Task: estimate the GGA-PBEsol result for Fe10MnCo (P-1).
Answer: magnetic moment 2.05 μB per atom

Task: estimate the GGA-PBEsol result for ordered ZnSn0.5Ge0.5As0.5Sb1.5 (P1) (at a pressure of 1 GPa).
Answer: N(E) within ~0.2 eV of E_F 0.028 states/eV per atom

Q: What does r²SCAN give for europium hydride chloride (P4/nmm) (+0.5% [110] uniaxial strain)?
A: The max. atomic spin moment m_s is 6.805 μ_B, the energy relative to the unstrained structure is 0.106 meV per atom and the uniaxial stress σ (positive in tension) is 0.364 GPa.

Task: estimate the HSE result for Al1 Au1 Cu1 In1 Te4 (I-4) (+1.6% (110) biaxial strain, out-of-plane dimension fixed).
Answer: average nearest-neighbor distance 2.679 Å, min. Au–1NN distance 2.762 Å and longest Au bond length in the first coordination shell 2.770 Å

Q: What does GGA-PBEsol give for In1 Ni12 Si3 (P4/mmm)?
A: The mean atomic volume is 10.9 Å³ per atom.

Task: estimate the GGA-PBEsol result for AgInSeTe (R3m) (+2.4% biaxial strain in the (0001) plane).
Answer: N(E) within ~0.2 eV of E_F 0.277 states/eV per atom, energy relative to the unstrained structure 8.667 meV per atom and mean in-plane normal stress in the tension-positive convention 1.998 GPa

Q: What does SevenNet-0+D3(BJ) (machine-learned potential) give for beta-oxygen (O) (biaxially strained by +1% in the (0001) plane) (remark: doubtful: it relaxed to a cell whose proportions differ from the given one's by over 8%)?
A: The energy relative to the unstrained structure is 0.344 meV per atom and the mean in-plane normal stress in the tension-positive convention is 0.281 GPa.

Task: estimate the optB88-vdW result for Pb2Zn2SSe3 (R3m).
Answer: m_e* 0.69 m0

Task: estimate the GGA-PBEsol result for strontium tin oxide (Imma) (+2% (100) biaxial strain, out-of-plane dimension fixed).
Answer: median optical transition energy 7.715 eV, energy relative to the unstrained structure 11.14 meV per atom and mean in-plane normal stress in the tension-positive convention 6.750 GPa

Q: What does PET-MAD-S 1.6 (machine-learned potential) give for chalcopyrite-type CuPN2 (biaxially strained by +1.2% in the (001) plane)?
A: The mean atomic volume is 9.7 Å³ per atom.

Task: estimate the HSE result for Ag1 Nb3 (P4/nmm).
Answer: minimum optical phonon frequency ω_min at the Γ point (imaginary modes negative) 40.09 cm-1

Task: estimate the GLLB-SC result for Cl10 H6 Pb4 Si4 (P-1) (at a pressure of 1.5 GPa).
Answer: calculated bandgap 3.32 eV